First-principles data

AuBe5-type Ni₅Zr [F-43m], double counting: fixed, kelvin: 600, wavelength: 633; r2SCAN+DMFT at 600 K with a fixed double counting; band gap in the paramagnetic state (DMFT optics) 0.0 eV; DMFT-calculated reflectivity R at λ = 633 nm 65 %; absorption coefficient at a wavelength of 633 nm from dynamical mean-field theory 81.9 per μm; ratio of DMFT to DFT optical spectral weight up to 0.5 eV 93 %; fraction of incident solar energy absorbed by the flat metal surface in DMFT 37 %; visible light transmittance of a 10 nm metal film (DMFT) 25 % [measured: Ni5Zr (AuBe5 type, F-43m): band gap = 0 eV (a metal, no gap)]
Ni₁₂Hf₃Sc [Im-3m], double counting: fixed, kelvin: 600, wavelength: 633; r2SCAN+DMFT at 600 K with a fixed double counting; band gap in the paramagnetic state (DMFT optics) 0.0 eV; DMFT-calculated reflectivity R at λ = 633 nm 62 %